DFT results

compound; system; method; remark; result
α-aluminum oxide; V_{Al} defect, charge -1, spin 1, about C1 symmetry, nucleus: Al with 6 O at 1.76 to 2.08 Å, 1.94 Å from the atom with the most spin, mean of 2 alike; HSE06; -; "e²qQ/h of ²⁷Al -5.88 MHz; electric field gradient asymmetry parameter 0.40; Voronoi spin population of the atom -0.006 electrons; atomic s spin population ρ_s (PAW sphere) -0.002 electrons; atomic p spin population ρ_p (PAW sphere) -0.003 electrons; atomic d spin population ρ_d (PAW sphere) -0.001 electrons"
AlN (aluminum nitride); Cl_{N} defect, charge -1, spin 1/2, about Cs symmetry, nucleus: Al with 4 N at 1.87 to 1.90 Å, 5.22 Å from the atom with the most spin, mean of 2 alike; DD-PBE0 on HSE06 geometries; the sign means little, as η is near 1; e²qQ/h of ²⁷Al -2.47 MHz